Computed values

Compound & Symmetry & Functional & θ$_D$^el [K] \\
\hline
ClFK$_2$ & P4/mmm & PBEsol & 269.8 \\